Calculated properties

When the copper tungsten telluride Cu$_2$WTe$_4$ (P-42m) (300 K) is calculated with r²SCAN+rVV10, the a-axis lattice thermal conductivity of a single 100 nm grain is 2.6 W/m·K, the grain-interior phonon thermal conductivity parallel to b at 100 nm grain size is 2.6 W/m·K and the intragranular κ$_{lat}$ along the c axis (grain size 100 nm) is 0.56 W/m·K. When rhombohedral gadolinium oxyfluoride (600 K) is calculated with DFT (r2SCAN), the a-axis lattice thermal conductivity of a single 100 nm grain is 3.1 W/m·K, the grain-interior phonon thermal conductivity parallel to b at 100 nm grain size is 3.1 W/m·K and the intragranular κ$_{lat}$ along the c axis (grain size 100 nm) is 2.1 W/m·K.